AM05 run on monoclinic lead zirconate titanate 50/50 [Pm], neutral titanium self-interstitial, 30-atom cell, μi = μi(pure element) (remark: doubtful: it includes the strain energy of another functional's geometry) finished: ΔEf = 1.30 eV
PBEsol run on BP, (110) film, about 10 Å thick, with Sb for the outermost P finished: work function φ = 4.05 eV
PBE run on (11-20) hexagonal molybdenum monophosphide surface [P-6m2], 9.6-Å-thick slab (remark: doubtful: it includes the strain energy of another functional's geometry) finished: surface energy γ = 2.41 J m-2
MACE-MPA-0 (machine-learned potential) run on tetragonal MnLi2Na4Cl8 [I4/mmm] (remark: doubtful: the cell and its end members may not have kept one structure) finished: formation energy referenced to the Fm-3m phases of Na6MnCl8 and Li6MnCl8 = 21.00 meV atom⁻¹
PBE0@PBE run on HfSSe [P2/m] finished: calculated VBM–CBM gap = 1.86 eV
r2SCAN run on MgZnO2 [P-4m2], neutral Mg vacancy, 64-atom cell, from the pure elements finished: ΔEf = 8.98 eV
HSE06@PBE run on monoclinic Al4P3As [Cm], neutral antisite arsenic on the aluminum sublattice (site 1 of 4), 48-site supercell finished: calculated largest Eg near the Fermi energy = 1.010 eV, calculated HOMO-LUMO gap = 0.920 eV
r2SCAN run on tetragonal Sc2YN3 [P4/mmm], selenium at the nitrogen position (next to 6 Sc), 16.7% Se-doped finished: calculated HOMO-LUMO gap = 0.000 eV
r2SCAN run on tetragonal InSc3YN5 [I4mm] finished: calculated VBM–CBM gap = 0.57 eV
PBEsol run on monoclinic Al2B3N5 [C2], neutral boron vacancy defect (site 2 of 2), 30-atom cell, μi = μi(pure element) finished: ΔEf = 7.60 eV
MACE-MPA-0 (machine-learned potential) run on NbSnSeS3 [Pm] (remark: doubtful: it includes the strain energy of another functional's geometry) finished: formation energy referenced to the P2/m phases of NbSnS4 and NbSnSe4 = -9.754 meV atom⁻¹
PBE run on cubic GeSn5N8 [F-43m], neutral antisite germanium on the tin sublattice (4-fold site), 28-atom cell, μi = μi(pure element) (remark: doubtful: it includes the strain energy of another functional's geometry) finished: ΔEf = -0.56 eV